β-Cr2N (P-31m), B substituting for N (site 1 of 2), 11.1% B
functional: PBEsol+DMFT
largest lasting moment of a d shell in the paramagnet: 0.580 μB
largest instantaneous moment of a d shell: 2.066 μB

TiS2I2 (C2/m, #12)
functional: PBEsol+DMFT
largest lasting moment of a d shell in the paramagnet: 0.041 μB
largest instantaneous moment of a d shell: 1.461 μB